## O in place of one Ti atom 1.0 Å below the Si-terminated C49-TiSi2(021) surface, axes a < c < b, O relaxes off the site
rev-vdW-DF2 results
remark: the real surface would probably be partly covered by its own adatoms
height of O above the clean surface's top atoms: 0.32 Å
displacement of O from the lattice site: 2.37 Å
distance from O to the nearest Si: 1.77 Å
distance from O to the nearest Ti: 2.12 Å
Bader charge of O: -1.56 e
largest displacement of a host atom: 0.16 Å

## Si-terminated tetragonal MoSi₂(112) surface with one Si atom at 4.4 Å depth replaced by O, structural relaxation displaces oxygen from the site
rev-vdW-DF2 results
height of O above the clean surface's top atoms: -2.68 Å
displacement of O from the lattice site: 1.67 Å
distance from O to the nearest Si: 1.70 Å
Bader charge of O: -1.39 e
largest displacement of a host atom: 0.59 Å

## O in place of one Co atom in the top plane of the ferromagnetic Co(0001) surface, structural relaxation displaces oxygen from the site
rev-vdW-DF2 results
remark: metastable, as the impurity lies lower away from the site
height of O above the clean surface's top atoms: 0.77 Å
displacement of O from the lattice site: 1.33 Å
distance from O to the nearest Co: 1.81 Å
Bader charge of O: -0.93 e
change in the slab's magnetic moment: -0.8 μB
largest displacement of a host atom: 0.41 Å